C49-titanium disilicide, +1.5% biaxial strain in (010), no Poisson relaxation | vdW-DF-C09 | density of electronic states g(E) within roughly 0.2 eV on either side of the Fermi level 0.281 states/eV per atom
zirconium tetrachloride (P2/c), +2.25% [010]/[001] shear strain | HSE06@PBE | calculated E_g^dir 5.194 eV
LiBaAs (P-6m2), under biaxial strain of -1.2% in the (0001) plane | PBE | softest optical mode frequency at q = 0 (negative if unstable) 79.06 1/cm
Na2SnWO6 (R-3), under biaxial strain of -1.5% in the (0001) plane | HSE06@PBE | calculated energy band gap 4.82 eV
zinc tin arsenide (R3m) | SevenNet-l3i5 (machine-learned potential) | ΔE_f -0.16 eV per atom; vs measured: ZnSnAs2 (I-42d): formation enthalpy -58.6 kJ/mol
CrZrCN (R3m), -1.5% biaxial strain in (0001), no Poisson relaxation | PBE (remark: not the ground state) | density of electronic states g(E) within roughly 0.2 eV on either side of the Fermi level 0.580 states/eV per atom | average Fermi velocity 3.005 10⁵ m/s | spin polarization near E_F 51.84 % | maximum spin magnetic moment on a single atom 2.013 Bohr magnetons
As4P3Cl3 (Pc), +2.25% biaxial strain in the (001) plane, other dimensions held | PBE+D3 | m_h* (harmonic average over directions) 1.780 mₑ
Cu2CdPb (Fm-3m) | PBEsol | average volume per atom 17.7 Å³ per atom
ordered Ga1.5Al0.5S3 (Cm) | r2SCAN (remark: doubtful: it includes the strain energy of another functional's geometry) | ΔE_f -0.85 eV per atom
HfSi3O8 (P3m1) | PBEsol | calculated E_g^dir 4.612 eV
Li2Sn5 (P4/mbm) | LDA (VWN) (remark: doubtful: the k-mesh, or the interpolation on it, may be too coarse) | density of electronic states g(E) within roughly 0.4 eV on either side of the Fermi level 0.345 states/eV per atom
PtNi4Cu5 (P4/mmm) | EAM (force field) (remark: doubtful: it relaxed to a cell whose proportions differ from the given one's by over 8%) | average volume per atom 11.9 Å³ per atom
Mn3Ni3SbP2 (P-6), on the lattice of Mn3Ni3AsP2 | PBEsol | magnetic moment per atom 0.74 μ_B/atom
CuPt-ordered In0.5Ga0.5Sb (R3m), under biaxial strain of +2.4% in the (0001) plane | PBE | calculated energy band gap 0.00 eV; vs measured: unstrained In0.5Ga0.5Sb (alloy, F-43m): band gap 0.34 eV
ordered Si1.5Ge1.5N4 (Pm), -2.25% biaxial strain in (001), no Poisson relaxation | PBEsol+D3(BJ) (remark: doubtful: it includes the strain energy of another functional's geometry) | E_strained − E_unstrained 21.04 meV per atom
ordered Zn0.5Cd0.5O (P4/mmm), under biaxial strain of +2.4% in the (100) plane | PBEsol | softest optical mode frequency at q = 0 (negative if unstable) -148.5 1/cm